Simulation summary

At the r²SCAN+rVV10 level, single Ti atom on freestanding graphene with a divacancy reconstructed into three pentagons and three heptagons (in its adsorbed configuration) shows a Bader charge of Ti of 1.33 e, a Hirshfeld moment on Ti of 1.57 μB, a total magnetisation of 2 μB and a shortest titanium–carbon distance of 2.22 Å.
At the PBE0-D3(BJ)//ωB97X-D3(BJ) level, gas-phase dissociative attachment (e + Hf(NCO)2 → NCO + Hf(NCO)⁻) (remark: not checked against measurements) shows a 0 K thermochemical threshold energy of 4.76 eV.
According to HSE06-D3(BJ)//r²SCAN+rVV10, the reaction O-SiHCl2* + H2O → O-SiHCl(OH)* + HCl (co-reactant's ligand exchange; following O-H* + SiHCl3 → O-SiHCl2* + HCl; the grafted Si is bonded to one O of the surface) on amorphous InGaZnO4 with 6.9 OH groups per square nanometer (surface cell area 1.16 nm²) (remark: not checked against measurements; one patch of a glass that a learned potential made) has an E_ads of the unreacted molecule (negative = bound) of -0.78 eV, an energy of reaction between isolated reactants and isolated products of -0.09 eV, a reaction energy at the most stable site found, from separated reactants to separated products of -0.30 eV, an energy change from separated reactants to products still adsorbed on the surface of -0.14 eV and a product desorption energy of 0.05 eV.
At the a collision-limit estimate on CCSD(T)//PBE0-D3(BJ) level, the gas-phase reaction Al(NMe2)2(OH) → Al(NMe2)2 + OH (remark: not checked against measurements) shows a log10 of the upper limit to the high-pressure-limit rate constant (s⁻¹) at 200 °C of -41.7, a log10 of the upper limit to the high-pressure-limit rate constant (s⁻¹) at 300 °C of -31.3 and a log10 of the upper limit to the high-pressure-limit rate constant (s⁻¹) at 400 °C of -24.1.